According to r2SCAN, the (110) surface of LiMgPtAl (space group F-43m) has a work function of 4.1 eV. According to r2SCAN, the (100) face of Ga3 Nb1 Zr4 (space group No. 140) has a work function of 3.8 eV.